First-principles data

Ta adatom on Al/Ta-terminated D022 Al3Ta(112), bulk-truncated surface
functional: RPBE
remark: the same calculation in r2SCAN missed its lab check on pure metals' adatoms; its lowest form is Ta on Al's site plus Al adatom; a lower path may exist; uses lower magnetic states in which it wasn't relaxed
migration barrier (along [11-1]): 2.00 eV
activation energy of diffusion, formation plus migration (along [11-1], stoichiometric crystal at 300 °C): 3.52 eV
migration barrier counted from the lowest metastable state on its path (along [11-1]): 0.55 eV
migration barrier (across [11-1]): 1.97 eV
activation energy of diffusion, formation plus migration (across [11-1], stoichiometric crystal at 300 °C): 3.49 eV
migration barrier counted from the lowest metastable state on its path (across [11-1]): 0.46 eV

NbB2 (P6/mmm), Ru migration by the interstitial mechanism
functional: optB86b-vdW on r²SCAN geometries
remark: not checked against measurements
migration barrier (within the (001) plane): 3.08 eV
upper bound on the migration barrier (in all three dimensions): 3.42 eV
solution energy at the highest saddle (against bulk Ru): 9.69 eV
energy of the true interstitial above the lowest form, where it takes a host atom's site: 2.98 eV
migration barrier as a true interstitial, never resting on a host atom's site: 0.10 eV

4H-silicon carbide (#186), migration of the Fe interstitial, path: the lowest for long-range travel within one plane, charge 0
functional: r2SCAN
remark: not checked against measurements
migration barrier: 2.11 eV

iridium, diffusion of the Pt_Ir-V_Ir complex, path: the lowest for long-range travel
functional: PBEsol
migration barrier: 2.82 eV